1. LaPt$_2$Si in R$\bar{3}$m, #166, V$_{\mathrm{Si}}^{0}$ defect, relative to the pure elements, supercell of 32 atoms: DFT (PBE) (remark: doubtful: it includes the strain energy of another functional's geometry) defect formation energy 2.08 eV
2. Ti$_4$GeC$_3$ in P$\bar{4}$3m, #215, As$_{\mathrm{Ge}}$ defect, site fraction 1/4: DFT (PBE) ΔE$_{sub}$ -1.80 eV
3. PtCuAl4 in Cmme, (110) surface, 6.6 Å film: r2SCAN+rVV10 work function 4.58 eV
4. zinc-blende boron monophosphide: r2SCAN meta-GGA calculated band gap E$_g$ 1.44 eV [expt.: band gap = 2.0 eV (adamantine, 300 K)]
5. In$_2$AlAs$_2$Sb(100) surface in Imm2, #44, film 4.4 angstroms in thickness: DFT (PBE) surface energy per unit area 0.38 J m-2
6. ThCr2Si2-type SrCo2P2 in I4/mmm, (101) surface, 10.6 Å film: WC electronic DOS in a window of about ±0.2 eV centered on the Fermi energy 0.655 states/eV per atom
7. Ni$_2$Cu$_5$(100) surface in C2/m, #12, film 8.2 angstroms in thickness: MACE-MPA-0 (machine-learned potential) surface energy per unit area 1.68 J m-2
8. HfTiO$_4$ (hafnium titanate) in C2/m, #12: DFT (PBEsol) average volume per atom 12.5 Å^3/atom
9. B2NP in P3m1, neutral P-on-B antisite (4-fold site), 36-atom cell, from the pure elements: PBE+D2 (remark: doubtful: it includes the strain energy of another functional's geometry) defect formation energy 5.18 eV
10. NaAgH$_2$F$_4$(010) surface in C2/m, #12, film 8.8 angstroms in thickness: SevenNet-0 (machine-learned potential) surface energy per unit area 0.22 J m-2
11. In3As2Sb in P3m1, neutral As vacancy (site 1 of 2), 24-atom cell: DFT (PBEsol) average outward displacement of the defect's nearest neighbors -0.349 Å, largest atomic shift in the host crystal 1.163 Å
12. CaHfNP(11$\bar{2}$0) surface in R3m, #160, film 3.5 angstroms in thickness: DFT (PBE) surface energy per unit area 0.73 J m-2
13. rutile SnO2 in P42/mnm, (001) surface, 4.8 Å film: revTPSS valence band maximum below the vacuum level 6.24 eV [expt.: SnO2 (P42/mnm): ionisation energy = 7.9 eV]
14. PtTe2 in P-3m1, (10-10) surface, 10.5 Å film: DFT (PBE) ⟨d$_{NN}$⟩ 2.672 Å, separation of the film's two opposite outermost atomic planes 9.123 Å, smallest interatomic separation 2.672 Å
15. TiNi$_2$Al$_3$(10$\bar{1}$0) surface in P$\bar{3}$m1, #164, film 4.8 angstroms in thickness: DFT (PBE) calculated band gap E$_g$ 0.00 eV
16. ZnSiO3 in Imm2, P substituting for O (site 3 of 4), 1 in 30: DFT (PBEsol) total spin magnetic moment of the cell 1 μB, largest single-site spin moment (m$_{max}$) 0.260 μB
17. Pb$_5$S$_4$Se(11$\bar{2}$0) surface in R$\bar{3}$m, #166, film 8.4 angstroms in thickness: DFT (PBEsol) valence band maximum below the vacuum level 4.62 eV
18. 4H-Ag in P63/mmc, Co substituting for Ag (site 1 of 2), 1 in 36: DFT-LDA (remark: doubtful) ΔE$_{sub}$ 1.53 eV
19. Ca$_3$PI$_3$ in I4$_1$32, #214, Se$_{\mathrm{I}}$ defect, site fraction 1/12: DFT (PBEsol) total spin magnetic moment of the cell 0.969 μB, largest single-site spin moment (m$_{max}$) 0.121 μB
20. Na$_2$Zn$_3$Te$_4$ in P$\bar{4}$3m, #215, Na$_{\mathrm{i}}^{0}$ defect, relative to the pure elements, supercell of 36 atoms: DFT (PBEsol) (remark: doubtful: the cells may differ in a second way, such as a distortion that only some of them made, so their differences needn't come from the stated change) defect formation energy -0.87 eV
21. In$_5$BN$_6$ in P31m, #157, Cd$_{\mathrm{In}}$ defect (site 2 of 2), site fraction 1/15: PET-OMAD-S (machine-learned potential) ΔE$_{sub}$ 1.20 eV
22. CsKS(110) surface in F$\bar{4}$3m, #216, film 13.7 angstroms in thickness: PET-OMAD-S (machine-learned potential) surface energy per unit area 0.20 J m-2
23. hcp zinc metal, Ni$_{\mathrm{Zn}}$ defect, site fraction 1/36: DFT (PBEsol) electronic DOS in a window of about ±0.4 eV centered on the Fermi energy 0.210 states/eV per atom
24. Mn$_2$FeNi in P4/mmm, #123: MACE-MPA-0 (machine-learned potential) frequency of the lowest Γ-point optical mode (negative values denote imaginary frequencies) 169.1 cm-1
25. YSc$_2$N$_3$(001) surface in Immm, #71, film 4.9 angstroms in thickness: DFT (PBEsol) calculated band gap E$_g$ 0.00 eV
26. CdHg$_5$Se$_5$S in Pm, #6: SevenNet-0+D3(BJ) (machine-learned potential) average volume per atom 28.7 Å^3/atom
27. GdN (gadolinium mononitride) in Fm$\bar{3}$m, #225, (110) facet, film 10.4 angstroms in thickness: DFT (PBEsol) ⟨d$_{NN}$⟩ 2.284 Å, separation of the film's two opposite outermost atomic planes 8.568 Å, smallest interatomic separation 2.248 Å
28. HgSiN$_2$(11$\bar{2}$0) surface in P3m1, #156, film 4.7 angstroms in thickness: DFT (PBE) (remark: doubtful: the cells may differ in a second way, such as a distortion that only some of them made, so their differences needn't come from the stated change) ⟨d$_{NN}$⟩ 1.884 Å, separation of the film's two opposite outermost atomic planes 4.289 Å, smallest interatomic separation 1.732 Å
29. Hf$_3$Ge$_2$(100) surface in P4/mbm, #127, film 10.6 angstroms in thickness: PET-OMAD-S (machine-learned potential) surface energy per unit area 2.16 J m-2
30. Hf$_2$ZrCN$_2$(001) surface in I4/mmm, #139, film 13.9 angstroms in thickness: PBE+rVV10L (remark: doubtful: it includes the strain energy of another functional's geometry) surface energy per unit area 1.60 J m-2
31. monoclinic ZrO2 in P21/c, (001) surface, 10.4 Å film: r2SCAN meta-GGA valence band maximum below the vacuum level 7.34 eV
32. beta-tin(IV) nitride: DFT (PBEsol) average volume per atom 16.6 Å^3/atom